DFT results

## InAl5N6 (space group Cm), neutral Al vacancy (site 1 of 5), 36-atom cell, from the pure elements
DFT-LDA results
remark: doubtful: it includes the strain energy of another functional's geometry
E_f: 9.75 eV

## stannite copper cadmium tin sulfide, V_Cu (q = 0), 32-atom cell, from the pure elements
MACE-MPA-0+D3(BJ) (machine-learned potential) results
E_f: 0.60 eV

## Zn2MgO3 (space group No. 4), O_i (q = 0), 24-atom cell, from the pure elements
DFT-LDA results
E_f: 1.16 eV

## ordered Sn0.25Si0.25Ge0.5 (space group No. 115), V_Si (q = 0), 32-atom cell, from the pure elements
WC results
remark: doubtful: it includes the strain energy of another functional's geometry
E_f: 1.91 eV

## ScGe2SbTe5 (space group No. 156), V_Te (q = 0) (next to 3 Sb), 36-atom cell, from the pure elements
rev-vdW-DF2 results
remark: doubtful
E_f: 1.70 eV

## 3C-SiC (space group F-43m), neutral Li interstitial, 54-atom cell, Si-rich
PBE+D3(BJ) results
remark: doubtful: it includes the strain energy of another functional's geometry
E_f: 1.68 eV

## W4TaY (space group No. 216), Ta_W (q = 0), 24-atom cell, from the pure elements
GGA-PBE results
remark: doubtful: it includes the strain energy of another functional's geometry
E_f: 0.18 eV

## Cs2HgO2 (space group I4/mmm), neutral O vacancy, under -2% of biaxial strain in the (001) plane, 25-atom cell, from the pure elements
MACE-MPA-0 (machine-learned potential) results
E_f: 2.48 eV

## W3GeSi5 (space group Fmm2), neutral Ge-on-W antisite (next to 3 Ge and 7 Si), 27-atom cell, from the pure elements
GGA-PBE results
E_f: 4.45 eV

## Cd4Se3Te (space group P3m1), neutral Se vacancy (site 1 of 3), 32-atom cell, from the pure elements
MACE-MPA-0 (machine-learned potential) results
E_f: 2.76 eV

## Ge3Si3N8 (space group P-6), neutral Cu interstitial, 28-atom cell, from the pure elements
GGA-PBE results
E_f: 3.77 eV

## Bi2Te2Se (space group R-3m), neutral Bi vacancy, 35-atom cell, from the pure elements
PBE+D3(BJ) results
E_f: 2.70 eV

## α-cesium chloride (space group No. 221), V_Cs (q = 0), 32-atom cell, Cl-rich
r²SCAN results
E_f: 0.85 eV

## Nb2CP (space group No. 194), V_P (q = 0), 32-atom cell, from the pure elements
GGA-PBEsol results
E_f: 2.64 eV

## GeSi5 (space group No. 164), Cu_i (q = 0), 48-atom cell, Ge-rich
PBE+D2 results
remark: doubtful: it includes the strain energy of another functional's geometry
E_f: 1.66 eV

## WSiC2 (space group No. 186), V_C (q = 0) (next to 1 Si and 3 W), 32-atom cell, from the pure elements
GGA-PBE results
E_f: -0.06 eV

## Ga4AsPSb2 (space group No. 6), P_i (q = 0), 32-atom cell, from the pure elements
GGA-PBE results
E_f: 1.81 eV

## Zr6CN5 (space group No. 10), V_N (q = 0) (site 3 of 3), 24-atom cell, from the pure elements
SevenNet-l3i5 (machine-learned potential) results
E_f: 3.27 eV

## Al6Cu5Ir (space group No. 47), V_Cu (q = 0) (next to 8 Al), 24-atom cell, from the pure elements
r²SCAN+SOC results
remark: doubtful: it includes the strain energy of another functional's geometry
E_f: 0.10 eV

## ordered Sn0.25Si0.75 (space group No. 63), Si_Sn (q = 0), 32-atom cell, Si-rich
PET-MAD-S 1.6 (machine-learned potential) results
E_f: 0.29 eV

## IrNi7Ge2Si6 (space group Pm), neutral Si interstitial, 32-atom cell, from the pure elements
MACE-MPA-0 (machine-learned potential) results
E_f: 2.54 eV

## Ga3PSb2 (space group P3m1), neutral Ga interstitial, 24-atom cell, from the pure elements
GGA-PBEsol results
E_f: 1.59 eV

## rock-salt yttrium monoselenide (space group No. 225), V_Y (q = 0), 32-atom cell, Y-rich
GGA-PBEsol results
remark: doubtful
E_f: 0.95 eV

## TiZr2Hf2N5 (space group No. 12), V_N (q = 0) (next to 2 Hf, 1 Ti and 3 Zr), 30-atom cell, from the pure elements
MACE-MPA-0 (machine-learned potential) results
E_f: 3.06 eV

## TiTaC2 (space group R-3m), neutral N interstitial, 28-atom cell, from the pure elements
GGA-PBE results
remark: doubtful: it includes the strain energy of another functional's geometry
E_f: 4.26 eV

## AlBN2 (space group No. 115), V_B (q = 0), 64-atom cell, from the pure elements
GGA-PBEsol results
E_f: 6.92 eV

## MoZrTe8 (space group No. 89), Te_Mo (q = 0), 40-atom cell, from the pure elements
PET-OMat-S (machine-learned potential) results
E_f: 2.12 eV

## Al3GaB2N6 (space group No. 8), V_N (q = 0) (site 6 of 6), 36-atom cell, from the pure elements
DFT-LDA results
remark: doubtful: it includes the strain energy of another functional's geometry
E_f: 6.79 eV

## Bi3Te2Se (space group P3m1), neutral Bi vacancy (site 4 of 6), 36-atom cell, from the pure elements
r²SCAN+D4 results
remark: doubtful: it includes the strain energy of another functional's geometry
E_f: 2.13 eV

## zinc-blende gallium arsenide (space group No. 216), V_As (q = 0), 32-atom cell, Ga-rich
GGA-PBE results
remark: doubtful: it includes the strain energy of another functional's geometry
E_f: 2.28 eV

## ordered Sc2Se0.5S2.5, V_S (q = 0) (site 3 of 5) in a sheet, 30-atom cell, from the pure elements
r²SCAN+D3(BJ)-ATM results
E_f: 3.04 eV

## Mo2Ta2CN3 (space group No. 156), V_N (q = 0) (site 1 of 3), 32-atom cell, from the pure elements
DFT-LDA results
remark: doubtful: it includes the strain energy of another functional's geometry
E_f: 3.23 eV